Calculated properties

r2SCAN run on amorphous InGaZnO4 of low density (5.53 g/cm³), O atom (bonded to 2 In, 1 Ga and 1 Zn; 3.03 Å from the defect) at an O vacancy holding one H (charge +1; as H on metal; the missing O was bonded to 1 In, 1 Ga and 1 Zn; nearest metals Ga at 1.7 Å, Zn at 2.0 Å, In at 2.3 Å, Ga at 2.8 Å and Ga at 3.3 Å) (remark: not checked against measurements; a learned potential made the glass; includes a lasting rearrangement of the glass; without the cell's charged background, about 0.2 eV higher per unit of positive charge; with the core hole its sign may differ) finished: initial-state O 1s core-level binding energy shift relative to the O average in the defect-free film = 0.43 eV, change in the atom's initial-state O 1s binding energy on introducing the defect = 0.15 eV